{"compound": "Zn4TeSeS2", "space_group": "P-42m", "method": "MACE-MPA-0 (machine-learned potential)", "ΔHf [eV per atom]": -0.66}
{"compound": "fluorite-type cobalt disilicide", "space_group": "Fm-3m", "method": "vdW-DF", "remark": "doubtful: it includes the strain energy of another functional's geometry", "ΔHf [eV per atom]": -0.23, "expt.": "formation enthalpy -24.6 kcal/mol (298 K)"}
{"compound": "Si6CGe5", "space_group": "Cm", "method": "SevenNet-0 (machine-learned potential)", "ΔHf [eV per atom]": 0.14}
{"compound": "CdMnTe2", "space_group": "P-3m1", "method": "DFT-PBEsol", "remark": "not the ground state; doubtful: it includes the strain energy of another functional's geometry", "ΔHf [eV per atom]": -0.08}